Formula & Symmetry & Method & Result & lab value \\
\hline
body-centered cubic molybdenum & - & DFT-r2SCAN & K$_{0}$ 273 GPa & bulk modulus 272.5 GPa (298 K, isothermal) \\
LaAuZnSb$_{2}$ & P3m1 & DFT-HSE06 & lowest zone-center optical phonon frequency (negative if imaginary) 55.91 cm^-1 & - \\